- Mg3Zn2O5 (R-3m), -3% biaxial strain in the (0001) plane: LDA electron effective mass m* 0.31 mₑ
- SiGe (Cm, #8), +2.4% uniaxial deformation along [010]: rVV10 electron effective mass m* 0.29 mₑ
- Al3PAs2 (P3m1, #156): GGA-PBE electron effective mass m* 0.33 mₑ
- rutile SnO2 (P4_2/mnm, #136), (110) plane strained biaxially by -0.75%: r²SCAN electron effective mass m* 0.22 mₑ; vs lab value: unstrained SnO2 (P42/mnm): electron mass = 0.3 m_e (density-of-states)
- SnGeSi2O8 (Imm2, #44), (001) in-plane biaxial strain of +2%, no out-of-plane cell relaxation: GGA-PBEsol electron effective mass m* 0.28 mₑ
- ScBi2FeO6 (R3, #146), (0001) plane strained biaxially by +1%: GGA-PBE (remark: doubtful) electron effective mass m* 3.77 mₑ
- GeBiSb3Se7 (P3m1, #156): r²SCAN+rVV10 electron effective mass m* 0.15 mₑ
- WCrO6 (Cmm2, #35), +3.6% [010]/[001] shear strain: GGA-PBE (remark: doubtful) electron effective mass m* 1.02 mₑ
- PdTe2, atomically thin sheet, in-plane εxx = εyy = -1%: r²SCAN (remark: doubtful) electron effective mass m* 1.09 mₑ
- ScB7N8 (Cmm2, #35): PBE+D3(BJ) electron effective mass m* 0.73 mₑ
- Ba2HfPbO6 (P4/mmm, #123), -1.2% uniaxial deformation along [001]: r²SCAN electron effective mass m* 0.22 mₑ
- In4SeS3 (P3m1, #156): PBEsol+D3(BJ) electron effective mass m* 0.11 mₑ